First-principles data

- monoclinic Pt8Al(311) surface in C2/m, No. 12: r²SCAN surface energy 1.68 J/m²
- monoclinic Ag23CuS8Br8(011) surface in Cm, No. 8: r²SCAN surface energy 0.21 J/m²
- hexagonal dibarium ferrite in P63/mmc, No. 194: r2SCAN+U volume 15.8 Å³ per atom
- triclinic Bi4Rh6O19 in P1, No. 1: r²SCAN magnetic moment 0.00 μB per atom
- rhombohedral Mg2InSbO6 in R3, No. 146: r²SCAN formation energy -2.25 eV per atom
- tetragonal Fe3Ga2(001) surface in P4/mmm, No. 123: r²SCAN surface energy 1.89 J/m²
- orthorhombic BaLa2GeSe2 in Cmcm, No. 63: r2SCAN+rVV10 volume 30.3 Å³ per atom
- Cd2GeI6 in P-3m1: r2SCAN+D4 formation energy -0.58 eV per atom